Simulation summary

Compound & Space group & Theory & Remark & E$_{mix}$ (ref. SrZrAs$_{2}$O$_{8}$ and SrZrSb$_{2}$O$_{8}$, both C2/m) [meV/atom] \\
\hline
SrZrSbAsO₈ & Cm & GGA-PBEsol & doubtful: the cell and its end members may not have kept one structure & 58.52 \\